DFT results

We ran r²SCAN on Nb replacing Ti in tetragonal SrTiO3 (1 in 8) and found that its lattice constant a is 5.548 Å, its lattice parameter c is 7.879 Å, its average bond length at the dopant site (6 nearest neighbors) is 1.976 Å and its volume change per atom is 1.233 %.